DFT-r2SCAN run on AlSc2B6 (Pbam, #55) finished: interband imaginary permittivity ε″ at 3 eV = 12, interband imaginary permittivity ε″ at 5 eV = 8.2
DFT-r2SCAN run on HfTiN2 (I41/amd) finished: interband imaginary permittivity ε″ at 3 eV = 3.0, interband imaginary permittivity ε″ at 5 eV = 4.8